Computed values

According to PBEsol, epsilon-FeSi (space group P213) has a formation enthalpy of -0.61 eV atom⁻¹. In experiments on it, the formation enthalpy is -19 kcal/mol (298 K). At the PBEsol level, HfZrGe2O8 (space group I-4) (remark: doubtful) shows a hole effective mass mh* harmonically averaged over directions of 1.394 m₀. According to r²SCAN, a selenium substitutional on boron in hexagonal NaPt3B (space group P6/mmm) (dopant: Se, 25%) has a cell parameter a of 5.645 angstrom, a c of 5.701 angstrom, a doped-site bond distance d_avg, averaged over the 6 nearest neighbours of 2.357 angstrom and a per-atom volume change ΔV/V0 of 6.484 %. According to PBEsol, a (110)-oriented surface of rock-salt ZrN (8.0 Å thick film) has a surface energy per unit area of 2.93 J/m². At the r²SCAN level, triclinic CaMgGe4O10 (space group P1) shows a crystallographic density Dx of 4.869 g/cm^3, a mean nearest-neighbour distance of 1.825 angstrom, a cell parameter a of 5.286 angstrom, a lattice constant b of 5.532 angstrom, a c of 6.899 angstrom and a mean interatomic distance between calcium and its 8 nearest neighbouring atoms of 2.455 angstrom. According to rev-vdW-DF2, rhombohedral GeSb2Se4 (space group R3m) has a calculated bandgap energy of 0.27 eV. According to PBEsol+D3, monoclinic Sn3SSe5 (space group Cm) (remark: doubtful) has a hole effective mass mh* harmonically averaged over directions of 0.916 m₀. According to PBE, the (100) surface of Hf3NbN4 (space group C2/m) (10.4 Å film) has an E_vac − EF of 4.11 eV.